Calculated properties

orthorhombic Rb2PdO2 (rubidium palladium oxide) (Immm); PBEsol; magnetic moment: 0.0 μB/atom
NiB2S2 (P3m1); PBE; magnetic moment: 0.0 μB/atom
GdPdCu4 (F-43m); r2SCAN; magnetic moment: 1.3 μB/atom
tetragonal CsAuF4 (cesium gold fluoride) (P4/mbm); r2SCAN; magnetic moment: 0.0 μB/atom
triclinic BaBeSi2O6 (P1); r2SCAN; magnetic moment: 0.0 μB/atom
tetragonal CoMnMoO6 (cobalt manganese molybdenum oxide) (P4_2nm); r2SCAN+rVV10; magnetic moment: 0.0 μB/atom
orthorhombic ScV2B4 (scandium vanadium boride) (Immm); r2SCAN; magnetic moment: 0.0 μB/atom
orthorhombic RhVO4 (rhodium vanadium oxide) (Pnc2); r2SCAN; magnetic moment: 0.0 μB/atom
tetragonal K2HfI6 (potassium hafnium iodide) (I4/m); r2SCAN+rVV10; magnetic moment: 0.0 μB/atom
rhombohedral FeCrO3 (iron chromium oxide) (R3c); r2SCAN+U; magnetic moment: 0.0 μB/atom
trigonal intermetallic MgNi2Ga2Bi (P-3m1); r2SCAN; magnetic moment: 0.0 μB/atom
rocksalt ScN; r2SCAN+rVV10; magnetic moment: 0.0 μB/atom
monoclinic NbV4O5 (niobium vanadium oxide) (C2/m); r2SCAN+U; magnetic moment: 0.0 μB/atom
tetragonal Sr4FeAlO8 (strontium iron aluminum oxide) (P4/mmm); r2SCAN; magnetic moment: 0.3 μB/atom
cubic intermetallic GdUIr4 (F-43m); r2SCAN; magnetic moment: 1.6 μB/atom
tetragonal Cs2FeTiO4 (cesium iron titanium oxide) (I-4); r2SCAN+U; magnetic moment: 0.0 μB/atom
trigonal CuInP2Se6 (P31c); PBE; magnetic moment: 0.0 μB/atom
tetragonal UTiSb (uranium titanium antimonide) (P4/nmm); PBE; magnetic moment: 0.0 μB/atom
tetragonal Sr2MnRuO6 (strontium manganese ruthenium oxide) (I4/m); r2SCAN+U; magnetic moment: 0.0 μB/atom
orthorhombic LiBi3O4Cl2 (Amm2); r2SCAN; magnetic moment: 0.0 μB/atom
orthorhombic Li2AgNbO4 (lithium silver niobium oxide) (Pmn2_1); r2SCAN; magnetic moment: 0.0 μB/atom
KPaO3 (Pm-3m); r2SCAN; magnetic moment: 0.0 μB/atom
Rb2NaSc(BO3)2 (P-3m1); r2SCAN; magnetic moment: 0.0 μB/atom
monoclinic V3TeCl4 (Cm); r2SCAN; magnetic moment: 0.0 μB/atom